{"formula": "RbBaBr3", "sg": "Pmmn", "case": "(100) surface, 12.2 Å film", "xc": "DFT-PBEsol", "surface formation energy [J m⁻²]": 0.2}
{"formula": "MoPt3", "sg": "Pmmm", "case": "(1 1 0) surface plane, film 6.8 angstroms in thickness", "xc": "EAM (force field)", "surface formation energy [J m⁻²]": 2.1}
{"formula": "InGaB2As4", "sg": "P1", "case": "(010) surface, 7.4 Å film", "xc": "r²SCAN+rVV10", "remark": "doubtful: it includes the strain energy of another functional's geometry", "surface formation energy [J m⁻²]": 0.7}
{"formula": "K2CuCoH6", "sg": "P-3m1", "case": "(11-20) surface plane, film 5.6 angstroms in thickness", "xc": "DFT-HSE06", "surface formation energy [J m⁻²]": 0.3}
{"formula": "SrMnZrN3", "sg": "P2_1/m", "case": "(0 1 0) surface plane, film 9.9 angstroms in thickness", "xc": "DFT-r2SCAN", "remark": "doubtful", "surface formation energy [J m⁻²]": 1.5}
{"formula": "AgMnSe2", "sg": "P-3m1", "case": "(11-20) surface plane, film 5.6 angstroms in thickness", "xc": "CHGNet 0.3.0 (machine-learned potential)", "surface formation energy [J m⁻²]": 0.2}
{"formula": "BaInTeO6", "sg": "P312", "case": "(11-20) surface plane, film 5.5 angstroms in thickness", "xc": "MACE-MPA-0 (machine-learned potential)", "surface formation energy [J m⁻²]": 0.6}
{"formula": "B2 TiRu", "case": "(1 1 0) surface plane, film 10.8 angstroms in thickness", "xc": "DFT (LDA)", "remark": "doubtful: it includes the strain energy of another functional's geometry", "surface formation energy [J m⁻²]": 3.1}
{"formula": "Sc3Au2Cu", "sg": "P4/mmm", "case": "(1 1 0) surface plane, film 9.4 angstroms in thickness", "xc": "r²SCAN+SOC", "remark": "doubtful: it includes the strain energy of another functional's geometry", "surface formation energy [J m⁻²]": 1.3}
{"formula": "Mg2CdZn2Te5", "sg": "I-4m2", "case": "(1 0 0) surface plane, film 6.7 angstroms in thickness", "xc": "r²SCAN+D3(BJ)-ATM+SOC", "remark": "doubtful: it includes the strain energy of another functional's geometry", "surface formation energy [J m⁻²]": 0.4}
{"formula": "CrB-type ZrSi", "case": "(1 0 0) surface plane, film 7.5 angstroms in thickness", "xc": "DFT-PBEsol", "surface formation energy [J m⁻²]": 2.5}
{"formula": "CaZn", "sg": "Pm-3m", "case": "(1 0 1) surface plane, film 10.2 angstroms in thickness", "xc": "DFT-HSE06", "remark": "doubtful: it includes the strain energy of another functional's geometry", "surface formation energy [J m⁻²]": 0.7}
{"formula": "HfNbMnCo", "sg": "F-43m", "case": "(1 1 0) surface plane, film 6.5 angstroms in thickness", "xc": "DFT-HSE06", "remark": "doubtful: it includes the strain energy of another functional's geometry", "surface formation energy [J m⁻²]": 1.9}
{"formula": "HfNi8", "sg": "I4/mmm", "case": "(1 1 0) surface plane, film 10.7 angstroms in thickness", "xc": "DFT-r2SCAN", "remark": "doubtful: it includes the strain energy of another functional's geometry", "surface formation energy [J m⁻²]": 2.5}
{"formula": "ordered Hg0.5Zn0.5S", "sg": "Cm", "case": "(0 1 0) surface plane, film 3.9 angstroms in thickness", "xc": "r²SCAN+SOC", "remark": "doubtful: it includes the strain energy of another functional's geometry", "surface formation energy [J m⁻²]": 0.3}
{"formula": "PtSbSe", "sg": "Pmn2_1", "case": "(0 1 0) surface plane, film 15.5 angstroms in thickness", "xc": "MACE-MPA-0 (machine-learned potential)", "surface formation energy [J m⁻²]": 1.1}
{"formula": "CsRbAuCl", "sg": "R3m", "case": "(11-20) surface plane, film 9.6 angstroms in thickness", "xc": "vdW-DF-cx", "remark": "doubtful: it includes the strain energy of another functional's geometry", "surface formation energy [J m⁻²]": 0.3}
{"formula": "SrAg2Al2", "sg": "I4/mmm", "case": "(1 0 0) surface plane, film 6.5 angstroms in thickness", "xc": "DFT-r2SCAN", "surface formation energy [J m⁻²]": 0.9}
{"formula": "Ti6Bi2N", "sg": "P-3m1", "case": "(0001) surface plane, film 9.6 angstroms in thickness", "xc": "HISS", "remark": "doubtful: it includes the strain energy of another functional's geometry", "surface formation energy [J m⁻²]": 1.7}
{"formula": "In2Au2Sn", "sg": "P-3m1", "case": "(0001) surface plane, film 12.8 angstroms in thickness", "xc": "MACE-MPA-0 (machine-learned potential)", "surface formation energy [J m⁻²]": 0.3}
{"formula": "Y4Ag3Zn", "sg": "P4/mmm", "case": "(1 1 0) surface plane, film 12.6 angstroms in thickness", "xc": "DFT-PBEsol", "surface formation energy [J m⁻²]": 1.2}
{"formula": "Rh5AgIn4", "sg": "P4/mmm", "case": "(101) surface, 9.4 Å film", "xc": "PET-MAD-S 1.6 (machine-learned potential)", "surface formation energy [J m⁻²]": 1.9}
{"formula": "LaTaO4", "sg": "I41/a", "case": "(101) surface, 4.9 Å film", "xc": "vdW-DF-C09", "remark": "doubtful: it includes the strain energy of another functional's geometry", "surface formation energy [J m⁻²]": 1.2}
{"formula": "ordered Ta0.5Nb0.5P", "sg": "Pc", "case": "(0 1 0) surface plane, film 9.4 angstroms in thickness", "xc": "DFT (LDA)", "remark": "doubtful: it includes the strain energy of another functional's geometry", "surface formation energy [J m⁻²]": 2.8}
{"formula": "Cs2AgAuCl2Br4", "sg": "I4/mmm", "case": "(1 0 0) surface plane, film 7.5 angstroms in thickness", "xc": "DFT-r2SCAN", "surface formation energy [J m⁻²]": 0.2}
{"formula": "RhNi4", "sg": "I4/m", "case": "(1 0 0) surface plane, film 8.4 angstroms in thickness", "xc": "PET-OMat-S (machine-learned potential)", "surface formation energy [J m⁻²]": 2.4}
{"formula": "ordered InP0.6Sb0.4", "sg": "C2", "case": "(1 0 0) surface plane, film 14.5 angstroms in thickness", "xc": "HISS+SOC", "remark": "doubtful: it includes the strain energy of another functional's geometry", "surface formation energy [J m⁻²]": 0.9}
{"formula": "AgCd2GaO4", "sg": "I-42m", "case": "(100) surface, 12.8 Å film", "xc": "MS-B86bl", "remark": "doubtful: it includes the strain energy of another functional's geometry", "surface formation energy [J m⁻²]": 0.9}
{"formula": "Ti4Pt5Zn", "sg": "P4/mmm", "case": "(1 0 1) surface plane, film 11.1 angstroms in thickness", "xc": "r²SCAN+SOC", "remark": "doubtful: it includes the strain energy of another functional's geometry", "surface formation energy [J m⁻²]": 2.3}
{"formula": "Tl2MnSiSe4", "sg": "I-42m", "case": "(1 0 0) surface plane, film 4.0 angstroms in thickness", "xc": "PET-OMat-S (machine-learned potential)", "remark": "not the ground state", "surface formation energy [J m⁻²]": 0.2}
{"formula": "Mg2Au9", "sg": "C2/m", "case": "(0 0 1) surface plane, film 6.2 angstroms in thickness", "xc": "DFT-r2SCAN", "surface formation energy [J m⁻²]": 1.1}
{"formula": "NaBi3O4Br2", "sg": "Amm2", "case": "(1 1 0) surface plane, film 7.8 angstroms in thickness", "xc": "DFT-r2SCAN", "surface formation energy [J m⁻²]": 0.6}